PBEsol+DMFT predicts that Co3 Ni2 Pt1 in I41/amd, #141 has a largest lasting moment of a d shell in the paramagnet of 1.126 μB, a largest instantaneous moment of a d shell of 1.720 μB and a mass enhancement of the quasiparticles of 2.676.

r²SCAN+SOC gives the (11-20) surface of Hf3ZrC2N2 in R3m (8.1 Å film) a density of states within about 0.2 eV of the Fermi level of 0.296 states/eV per atom.

HSEsol gives the (110) Al1 Fe2 W1 surface in P4/mmm, #123 (slab thickness = 8.1 Å) a theoretical band gap of 0.00 eV.

LDA predicts that the (110) Mo1 V2 surface in I4/mmm, #139 (slab thickness = 8.5 Å) has a density of states within about 0.2 eV of the Fermi level of 1.126 states/eV per atom.

BEEF-vdW predicts that Mg1 Si3 Sr2 Zn4 in P-4m2, #115 has a density of states within about 0.4 eV of the Fermi level of 0.256 states/eV per atom.

HSE06 gives the Nb_{Sn} defect in Cu2 S4 Sn1 Zn1 in I-42m, #121 (on 1 of 4 sublattice sites) a theoretical widest gap near the Fermi level of 0.834 eV, a theoretical gap between filled and empty levels of 0.834 eV, a net spin moment of the cell of 1 μB and a largest spin moment on one atom of 0.667 μB.

HSE06 gives Al5 Ni1 Ti1 in P4/mmm, #123 a volume of 15.2 Å³ per atom.

optB88-vdW gives the In_{Tl}[0] defect (site 2 of 2) in I5 In2 Tl3 in C2/m, #12 (supercell size: 30 atoms) a theoretical widest gap near the Fermi level of 1.558 eV and a theoretical gap between filled and empty levels of 1.558 eV.

HSE06+D3(BJ) predicts that the Va_{W}[0] defect in Nb2 S5 Se1 W1 in Cm, #8 (supercell size: 36 atoms) has a density of states within about 0.4 eV of the Fermi level of 0.397 states/eV per atom.

optB88-vdW predicts that Ca2 N3 Nb1 in C2/c, #15 has an electron effective mass of 0.52 electron masses.

r2SCAN predicts that the Hf_{Zn} defect in B1 ZnO (on 1 of 27 sublattice sites) has a lattice constant a of 4.313 Å, a mean distance from the doped site to its 6 nearest neighbours of 2.097 Å and a change in volume per atom of 3.256 %.

BEEF-vdW gives the Cu_{Cr} defect (site 1 of 2) in C2 Cr3 in Cmcm, #63 (on 1 of 18 sublattice sites) (remark: doubtful: it includes the strain energy of another functional's geometry) a substitution energy of 2.20 eV.

r²SCAN+D3(BJ)-ATM gives the (101) Al1 H4 Na1 surface in I41/a, #88 (slab thickness = 4.5 Å) a surface energy of 0.25 J/m².

CHGNet 0.3.0 (machine-learned potential) gives the (110) Au1 Nb2 V1 surface in P4/mmm, #123 (slab thickness = 9.1 Å) a surface energy of 1.35 J/m².

MACE-MPA-0 (machine-learned potential) predicts that Mn1 Ni6 Pd5 in Pmm2, #25 has a volume of 13.2 Å³ per atom.

LDA gives the (001) Ag1 Br2 Cs1 surface in P4/nmm, #129 (slab thickness = 10.1 Å) (remark: doubtful: it includes the strain energy of another functional's geometry) a surface energy of 0.11 J/m².